Crystal & System & Theory & Remark & Result \\
\hline
amorphous 10:1:1 indium-gallium-zinc oxide & In atom (with a share of the trapped electrons; neighbours O at 2.14, 2.16, 2.21 and 2.36 Å; nearest metal In at 2.69 Å; 2.25 Å from the defect) at an O vacancy holding one H (charge -1; as H on metal; the missing O was bonded to 3 In; nearest metals In at 2.1 Å, In at 2.2 Å, In at 2.3 Å, In at 2.6 Å and In at 3.6 Å) & r2SCAN & not checked against measurements; a learned potential made the glass; it may ionize in a larger cell; metals trap two of the electrons, and in HSE06 such forms are almost never as stable as charge +1; without the cell's charged background, about 0.2 eV higher per unit of positive charge; with the core hole its sign may differ & In 1s BE shift (initial state only) vs. mean In BE of the defect-free film 0.14 eV; In 1s BE shift (initial state only, same atom, defective minus pristine) 0.14 eV \\
gas-phase dissociation AlCl2(NEtMe) → AlCl2 + NEtMe & - & B2GP-PLYP-D3(BJ)//ωB97X-D3(BJ) & not checked against measurements & BDE(0 K) 3.98 eV \\